Cd$_{2}$Pd$_{2}$Sr (space group I4/mmm) / r2SCAN / net spin moment 0.00 Bohr magnetons per atom
Pt$_{5}$Li$_{4}$O$_{12}$ (space group P2/m) / DD-r2SCANH with spin-orbit coupling / DD-r2SCANH minimum direct gap minus fundamental gap 0.14 eV
TlPd$_{3}$KS$_{2}$ (space group R-3m) / r2SCAN / net spin moment 0.00 Bohr magnetons per atom
Ag$_{2}$ICl (space group R-3m) / r2SCAN+rVV10 / net spin moment 0.00 Bohr magnetons per atom
GdCCl (space group C2/m) / r2SCAN+rVV10 / maximum local magnetic moment 6.89 Bohr magnetons / J$_{s}$ 0.00 T / magnitude of the spin polarization at the Fermi level 0.0 % / energy gain of the FM state over the most stable alternative spin configuration -12 meV per magnetic atom
Al$_{2}$SiO$_{5}$ (space group C2/c) / r2SCAN / E$_{f}$ -3.12 eV/atom; vs experiment: Al2SiO5 (sillimanite, Pnma): formation enthalpy -2587.8 kJ/mol (298 K)
Al$_{3}$Ni$_{2}$Gd (space group P6/mmm) / r2SCAN / E$_{f}$ -0.66 eV/atom
NbCuBa$_{2}$O$_{6}$ (space group Fm-3m) / r2SCAN / maximum local magnetic moment 0.97 Bohr magnetons / J$_{s}$ 0.00 T / energy gain of the FM state over the most stable alternative spin configuration -107 meV per magnetic atom
Se (space group Pm-3m) / r2SCAN+D3 / net spin moment 0.00 Bohr magnetons per atom
Cu$_{2}$BaLi$_{2}$P$_{2}$ (space group P6$_{3}$/mmc) / HSE06 / computed energy gap 0.11 eV
CsTaB2O6 (space group P-1) / r2SCAN / E$_{f}$ -2.74 eV/atom
MoLiO$_{2}$ (space group P-1) / r2SCAN / E$_{f}$ -2.11 eV/atom
ZnCsP (space group P6$_{3}$/mmc) / r2SCAN+rVV10 / E$_{f}$ -0.55 eV/atom
FeLaCsO$_{3}$ (space group P6$_{3}$/mmc) / r2SCAN+U / E$_{f}$ -2.42 eV/atom
MoMnCsCl$_{6}$ (space group F-43m) / PBE / cell volume per atom 28.1 Å3/atom
CsNbW2Se6 (space group P-62m) / r2SCAN+rVV10 / cell volume per atom 27.2 Å3/atom
K2Cu2TiSe4 (space group P42/mcm) / r2SCAN / E$_{f}$ -1.12 eV/atom
Be$_{2}$Co$_{4}$LiB (space group I4/mmm) / r2SCAN / cell volume per atom 8.9 Å3/atom
SnCaCs$_{2}$Br$_{6}$ (space group Fm-3m) / an optimally tuned hybrid (PBE-based) / tuned short-range Fock exchange fraction α 45.7 % / quadratic spread of the Wannier function used to tune the functional 1.91 Å²
MgSiO$_{6}$H$_{6}$ (space group R3) / r2SCAN+rVV10 / D$_{calc}$ 2.65 g/cm³ / decomposition energy (negative if stable) 37 meV/atom / cohesive energy 4.47 eV/atom
Chevrel phase Mo$_{6}$EuS$_{8}$ / r2SCAN / E$_{f}$ -1.06 eV/atom
nitrosyl chloride (NOCl) (space group Pnma) / HSE06+D3 / E$_{f}$ 0.04 eV/atom
zinc thioaluminate (ZnAl$_{2}$S$_{4}$) (space group Fd-3m) / PBE / E$_{f}$ -1.03 eV/atom
K$_{2}$MnSe$_{2}$O$_{6}$ (space group R-3m) / r2SCAN / D$_{calc}$ 3.80 g/cm³ / cohesive energy 3.97 eV/atom
LiCrO2 (space group C2/m) / r2SCAN+U / net spin moment 0.00 Bohr magnetons per atom
SnNb$_{3}$Ti$_{4}$ (space group P4/mmm) / PBE / cell volume per atom 17.8 Å3/atom
InPt$_{2}$Tm (space group Fm-3m) / PBE / E$_{f}$ -0.93 eV/atom
Bi$_{4}$KCs (space group P-6m2) / r2SCAN / net spin moment 0.00 Bohr magnetons per atom
Fe$_{2}$PbO$_{4}$ (space group P1) / r2SCAN+U / cell volume per atom 16.8 Å3/atom
MnMgCl$_{4}$ (space group P2/m) / r2SCAN+rVV10 / cell volume per atom 22.3 Å3/atom
lutetia (Lu$_{2}$O$_{3}$) (space group R-3c), without spin polarization / r2SCAN+U / E$_{f}$ -3.90 eV/atom; vs experiment: Lu2O3 (C-type, Ia-3): formation enthalpy -1878 kJ/mol
CoPd (space group P4/mmm) / r2SCAN / net spin moment 1.19 Bohr magnetons per atom; vs experiment: CoPd (phase not stated): saturation moment per atom 1.16 μB